Calculated properties

PS3Tl3 (space group R3m) | PBEsol | mean electron mass: 0.39 electron masses
Al7As2P5 (space group R3m) | LDA | mean electron mass: 0.32 electron masses
Cl3CsSn (space group Pnma) | HSE06 | mean electron mass: 0.86 electron masses
BeCdMg2S4 (space group R3m) | PBEsol | mean electron mass: 0.30 electron masses